Crystal	Symmetry	Case	Theory	Result
SrMoIr	P4/nmm, No. 129	-	DFT (PBEsol)	basal-plane ρλ 9.914 10⁻¹⁶ Ω m²; ρ0 × λ (∥ c) 69.65 10⁻¹⁶ Ω m²; polycrystalline Poisson's ratio ν (Hill average) 0.317; aggregate compressional wave velocity VP 3.709 km/s; polycrystalline shear wave velocity 1.918 km/s; Debye temperature (elastic) 222.8 K
CaCuSi3	I4mm, No. 107	-	DFT (PBEsol)	basal-plane ρλ 12.65 10⁻¹⁶ Ω m²; ρ0 × λ (∥ c) 48.70 10⁻¹⁶ Ω m²; polycrystalline Poisson's ratio ν (Hill average) 0.281; aggregate compressional wave velocity VP 6.429 km/s; polycrystalline shear wave velocity 3.550 km/s; Debye temperature (elastic) 461.8 K
LaAgGa2	R-3m, No. 166	-	vdW-DF2	basal-plane ρλ 16.49 10⁻¹⁶ Ω m²; ρ0 × λ (∥ c) 20.73 10⁻¹⁶ Ω m²
bct In	-	uniaxially strained by +2% along [001]	r²SCAN+SOC	basal-plane ρλ 7.747 10⁻¹⁶ Ω m²; ρ0 × λ (∥ c) 7.053 10⁻¹⁶ Ω m²
CaIn2Ge2	P-3m1, No. 164	-	DFT (PBEsol)	basal-plane ρλ 43.50 10⁻¹⁶ Ω m²; ρ0 × λ (∥ c) 86.52 10⁻¹⁶ Ω m²; polycrystalline Poisson's ratio ν (Hill average) 0.267; aggregate compressional wave velocity VP 3.917 km/s; polycrystalline shear wave velocity 2.210 km/s; Debye temperature (elastic) 252.2 K
bcc Nb	-	uniaxially strained by -1.5% along [001]	DFT (PBEsol)	basal-plane ρλ 3.854 10⁻¹⁶ Ω m²; ρ0 × λ (∥ c) 3.747 10⁻¹⁶ Ω m²; energy relative to the unstrained structure 2.094 meV per atom; uniaxial stress σ (positive in tension) -2.389 GPa
Pt2InSn	P4/mmm, No. 123	fixed Rh2InSn cell	DFT (PBEsol)	basal-plane ρλ 10.81 10⁻¹⁶ Ω m²; ρ0 × λ (∥ c) 8.962 10⁻¹⁶ Ω m²
LaZn2Al2	P4/mmm, No. 123	-	DFT (PBEsol)	basal-plane ρλ 17.11 10⁻¹⁶ Ω m²; ρ0 × λ (∥ c) 24.31 10⁻¹⁶ Ω m²; polycrystalline Poisson's ratio ν (Hill average) 0.193; aggregate compressional wave velocity VP 5.479 km/s; polycrystalline shear wave velocity 3.378 km/s; Debye temperature (elastic) 413.4 K